Simulation summary

Within r2SCAN+rVV10, La4SbAsSe2 (P2/m) is found to have a mean Bader charge (La) of 1.59 e, a mean Bader charge (Sb) of -1.67 e, a mean Bader charge (As) of -1.79 e and a mean Bader charge (Se) of -1.46 e.
Within r2SCAN, Ca6RuGa2 (P-62m) is found to have a mean Bader charge (Ca) of 1.21 e, a mean Bader charge (Ru) of -2.89 e and a mean Bader charge (Ga) of -2.19 e.
Fe2ZnC (R3m, no. 160) was studied in r2SCAN, where its mean Bader charge (Fe) equals 0.57 e, its mean Bader charge (Zn) equals 0.00 e and its mean Bader charge (C) equals -1.14 e.
Within r2SCAN, SrAu10In (Pmmm, no. 47) is found to have a mean Bader charge (Sr) of 1.52 e, a mean Bader charge (Au) of -0.23 e and a mean Bader charge (In) of 0.73 e.
Within r2SCAN+rVV10, PuH2I3 (P-1) is found to have a mean Bader charge (Pu) of 1.75 e, a mean Bader charge (H) of -0.01 e and a mean Bader charge (I) of -0.58 e.
Within r2SCAN+rVV10, PuP2H8Cl6 (Fm-3m, no. 225) is found to have a mean Bader charge (Pu) of 2.18 e, a mean Bader charge (P) of 2.62 e, a mean Bader charge (H) of -0.45 e and a mean Bader charge (Cl) of -0.64 e.
Within r2SCAN, TbCr4Al8 (I4/mmm, no. 139) is found to have a mean Bader charge (Tb) of 1.46 e, a mean Bader charge (Cr) of -0.51 e and a mean Bader charge (Al) of 0.07 e.
TiV3Al2C2 (P3m1, no. 156) was studied in r2SCAN, where its mean Bader charge (Ti) equals 1.37 e, its mean Bader charge (V) equals 1.05 e, its mean Bader charge (Al) equals -0.43 e and its mean Bader charge (C) equals -1.83 e.
Y3RhAu2Zn3 (P-62m, no. 189) was studied in r2SCAN, where its mean Bader charge (Y) equals 1.72 e, its mean Bader charge (Rh) equals -1.36 e, its mean Bader charge (Au) equals -1.75 e and its mean Bader charge (Zn) equals -0.11 e.
Within r2SCAN, Sc3Ni2Ru (P4/mmm) is found to have a mean Bader charge (Sc) of 1.48 e, a mean Bader charge (Ni) of -1.39 e and a mean Bader charge (Ru) of -1.66 e.
ScTaPt4 (C2/m, no. 12) was studied in r2SCAN, where its mean Bader charge (Sc) equals 1.65 e, its mean Bader charge (Ta) equals 1.62 e and its mean Bader charge (Pt) equals -0.82 e.
Y2MgCu3Ga4 (P-4m2, no. 115) was studied in r2SCAN, where its mean Bader charge (Y) equals 1.69 e, its mean Bader charge (Mg) equals 1.52 e, its mean Bader charge (Cu) equals -0.75 e and its mean Bader charge (Ga) equals -0.66 e.
Within r2SCAN, ZrMnAs2 (P4/nmm, no. 129) is found to have a mean Bader charge (Zr) of 1.64 e, a mean Bader charge (Mn) of 0.43 e and a mean Bader charge (As) of -1.03 e.
Within r2SCAN, TiNiSi (F-43m) is found to have a mean Bader charge (Ti) of 1.48 e, a mean Bader charge (Ni) of -1.13 e and a mean Bader charge (Si) of -0.35 e.
Within r2SCAN, Ca2Ir2In3 (C2/m, no. 12) is found to have a mean Bader charge (Ca) of 1.38 e, a mean Bader charge (Ir) of -1.58 e and a mean Bader charge (In) of 0.13 e.
C13H9CoN5O5 (C2/c) was studied in r2SCAN+rVV10, where its mean Bader charge (Co) equals 1.43 e, its mean Bader charge (C) equals 0.47 e, its mean Bader charge (O) equals -0.86 e, its mean Bader charge (N) equals -0.89 e and its mean Bader charge (H) equals 0.13 e.
Within r2SCAN+U, BaNi(PO4)2 (P-3, no. 147) is found to have a mean Bader charge (Ba) of 1.71 e, a mean Bader charge (Ni) of 1.69 e, a mean Bader charge (P) of 3.86 e and a mean Bader charge (O) of -1.39 e.
SrSeF6 (R-3m, no. 166) was studied in r2SCAN, where its mean Bader charge (Sr) equals 1.79 e, its mean Bader charge (Se) equals 2.35 e and its mean Bader charge (F) equals -0.69 e.
Ba4FeTa10O30 (Imm2) was studied in r2SCAN+U, where its mean Bader charge (Ba) equals 1.65 e, its mean Bader charge (Fe) equals 1.50 e, its mean Bader charge (Ta) equals 3.06 e and its mean Bader charge (O) equals -1.29 e.
Within r2SCAN, MnFe3P4 (Pm, no. 6) is found to have a mean Bader charge (Mn) of 0.70 e, a mean Bader charge (Fe) of 0.41 e and a mean Bader charge (P) of -0.48 e.
K5TiCl8 (Cmmm, no. 65) was studied in r2SCAN+U+rVV10, where its mean Bader charge (K) equals 0.86 e, its mean Bader charge (Ti) equals 1.94 e and its mean Bader charge (Cl) equals -0.78 e.
Within r2SCAN+rVV10, C7H5ClN2O (P21/c) is found to have a mean Bader charge (C) of 0.40 e, a mean Bader charge (H) of 0.24 e, a mean Bader charge (O) of -1.15 e, a mean Bader charge (N) of -1.30 e and a mean Bader charge (Cl) of -0.28 e.
Within r2SCAN, Cu8GeSe6 (Cc, no. 9) is found to have a mean Bader charge (Cu) of 0.35 e, a mean Bader charge (Ge) of 0.99 e and a mean Bader charge (Se) of -0.64 e.
Within r2SCAN+rVV10, C14H18Cl3NO2S (P2_1, no. 4) is found to have a mean Bader charge (C) of 0.17 e, a mean Bader charge (H) of 0.05 e, a mean Bader charge (O) of -1.20 e, a mean Bader charge (N) of -1.37 e, a mean Bader charge (S) of 0.92 e and a mean Bader charge (Cl) of -0.19 e.
YBi3Cr4O12 (Pm, no. 6) was studied in r2SCAN+U, where its mean Bader charge (Y) equals 2.25 e, its mean Bader charge (Bi) equals 1.97 e, its mean Bader charge (Cr) equals 1.86 e and its mean Bader charge (O) equals -1.30 e.
Tl2YInI6 (R3, no. 146) was studied in r2SCAN+rVV10, where its mean Bader charge (Tl) equals 0.63 e, its mean Bader charge (Y) equals 1.97 e, its mean Bader charge (In) equals 0.66 e and its mean Bader charge (I) equals -0.65 e.
Na2AmS3 (C2/m) was studied in r2SCAN, where its mean Bader charge (Na) equals 0.86 e, its mean Bader charge (Am) equals 1.80 e and its mean Bader charge (S) equals -1.18 e.
Sr2AgNpO6 (C2/m, no. 12) was studied in r2SCAN, where its mean Bader charge (Ag) equals 1.00 e, its mean Bader charge (Sr) equals 1.64 e, its mean Bader charge (Np) equals 2.73 e and its mean Bader charge (O) equals -1.17 e.
Ba4CoTi2O10 (Cmce, no. 64) was studied in r2SCAN+U, where its mean Bader charge (Ba) equals 1.60 e, its mean Bader charge (Co) equals 1.60 e, its mean Bader charge (Ti) equals 2.32 e and its mean Bader charge (O) equals -1.26 e.
Within r2SCAN, TiNbP2 (P-3m1, no. 164) is found to have a mean Bader charge (Ti) of 1.49 e, a mean Bader charge (Nb) of 1.36 e and a mean Bader charge (P) of -1.43 e.
Within r2SCAN+rVV10, C7H9N2O4P (P-1, no. 2) is found to have a mean Bader charge (C) of 0.20 e, a mean Bader charge (H) of 0.37 e, a mean Bader charge (P) of 3.87 e, a mean Bader charge (O) of -1.51 e and a mean Bader charge (N) of -1.27 e.
Within r2SCAN+rVV10, Ba4GeI3 (P2/c, no. 13) is found to have a mean Bader charge (Ba) of 1.24 e, a mean Bader charge (Ge) of -2.18 e and a mean Bader charge (I) of -0.92 e.